Simulation summary

baddeleyite-type TiO2 (space group P21/c), (100) surface, 4.7 Å film
functional: PBE
remark: doubtful: it includes the strain energy of another functional's geometry
γ_surf: 0.90 J/m²
measured: TiO2 (rutile, P42/mnm): mean surface energy = 2.2 J/m² (surface enthalpy)

Mo (space group Im-3m), (110) surface, 8.9 Å film
functional: r2SCAN
γ_surf: 3.08 J/m²
measured: Mo (bcc, Im-3m): mean surface energy = 2.2 J/m²

rock-salt HfC (space group Fm-3m), (001) surface, 18.4 Å film
functional: PBEsol
γ_surf: 1.95 J/m²
measured: HfC (phase not stated): mean surface energy = 2.13 J/m² (1723 K, multiphase equilibrium)

trigonal Sn₂ZnPt (space group P-3m1), (10-10) face, 11.4 Å film
functional: PBEsol
remark: doubtful: it includes the strain energy of another functional's geometry
γ_surf: 0.80 J/m²